With HSE06, we obtain for Fe<sub>2</sub>Mn<sub>2</sub>N (space group P4/mmm, no. 123) a density of states within about 0.4 eV of the Fermi level of 0.215 states/eV per atom, a spin polarisation near the Fermi level of -58.59 %, a largest spin moment on one atom of 3.521 μB and an energy of mixing from Mn4N and Fe4N in the Pm-3m structure of -102.4 meV/atom.
Calculations on AlB2-type yttrium diboride with LDA yield a density of states within about 0.4 eV of the Fermi level of 0.357 states/eV per atom.